Calculated properties

Task: estimate the r2SCAN result for ZrNb4S8 (zirconium niobium sulfide) [P63/mmc, hexagonal].
Answer: CIE 1976 lightness 69, a* (CIELAB colour) -3, CIELAB b* (+ yellow, − blue) 4 and CIELAB chroma C* 5